With HSE06 on r²SCAN geometries, we obtain for an O atom (bonded to 1 In, 1 Ga and 2 Zn; 3.22 Å from the defect) at an O vacancy holding one H (charge +1; as H on metal; the missing O was bonded to 1 In, 1 Ga and 1 Zn; nearest metals Ga at 1.7 Å, Zn at 2.1 Å, In at 2.3 Å, Zn at 2.8 Å and Zn at 3.0 Å) in InGaZnO4 in the amorphous state (remark: such values missed their lab check; a learned potential made the glass) a quadrupole coupling C_Q of ¹⁷O of 1.77 MHz.